Ti8Pd30Hg2C (space group I4/mmm), no spin by r2SCAN => density 10.84 g cm⁻³, atomisation energy per atom 4.65 eV atom⁻¹, density of states at the Fermi energy 0.347 per eV per atom
LiHgAsO4 (space group Cmcm), (100) facet by r2SCAN => specific surface energy 0.45 J/m²
magnesium orthovanadate (Mg3V2O8) (space group Cmce) by r²SCAN+rVV10, at 300 K with vibrations => equilibrium volume at 300 K (r2SCAN + phonons) 11.03 Å^3/atom
V2GeC MAX phase, (10-11) facet by r2SCAN => specific surface energy 2.05 J/m²
FeVTe2 (space group P-3m1), (01-11) facet by r2SCAN => specific surface energy 0.36 J/m²
ScNi4In (space group F-43m) by r2SCAN => computed bandgap 0.00 eV
Pd13Al2 (space group P-1), (113) surface by r2SCAN => specific surface energy 1.51 J/m²
Sc4O4Se3 (space group Amm2), (100) facet by r²SCAN+rVV10 (remark: a learned potential puts a cut that couldn't be used 0.12 J/m² lower; the crystal distorts in a learned potential) => electron affinity χ from a semilocal functional 4.20 eV, ionization energy (IE) calculated with a semilocal XC functional 5.09 eV
strontium indium sulfide (SrIn2S4) (space group Pnma) by r²SCAN+rVV10 => lowest antisite pair formation energy 2.30 eV
TcFe8 (space group Fmmm) by r2SCAN => bulk elastic modulus 181 GPa
InSn2Sb (space group I-42d) by r²SCAN+rVV10 => contribution of {001} to the surface area of the equilibrium crystal shape (ECS) 3.6 %
ordered In0.75Ga1.25O3 (space group Cm), (010) facet by r2SCAN => specific surface energy 1.58 J/m²
wurtz-stannite Ag2CdGeS4 by r2SCAN => density 4.77 g cm⁻³, E_compound − E_competing phases -10 meV atom⁻¹, atomisation energy per atom 3.24 eV atom⁻¹; vs observed: density = 4.8334 g/cm³ (orthorhombic, Pmn2_1, X-ray density)
YZr5N6 (space group C2/m) by r²SCAN+rVV10 => bulk elastic modulus 251 GPa
C16 Zr2Ni (space group I4/mcm), (001) facet, no spin by r2SCAN => vacuum work function 4.08 eV
alpha-ThSi2-type lanthanum digermanide by r2SCAN => formation energy -0.75 eV atom⁻¹
HfZrZnN (space group Cmcm) by r2SCAN => formation energy -1.11 eV atom⁻¹
BiNiO4 (space group I41md) by r²SCAN+U => V/N 11.7 Å^3/atom
V2BC (space group Cmcm) by r2SCAN => shear modulus G 194 GPa, Young modulus 474 GPa
TlGe3SbTe5 (space group R3m) by HSE06 => computed bandgap 0.57 eV
ZrNbSi (space group Pnma) by r2SCAN => V/N 18.1 Å^3/atom
HgGaSbTe (space group R3m) by r2SCAN => density 6.76 g cm⁻³, E_compound − E_competing phases 12 meV atom⁻¹, atomisation energy per atom 2.24 eV atom⁻¹
La3ZrO (space group Pm-3m), (211) facet by PBEsol => specific surface energy 1.17 J/m²
CsNdS2 (space group P63/mmc), (10-11) facet by r²SCAN+rVV10 => specific surface energy 0.65 J/m²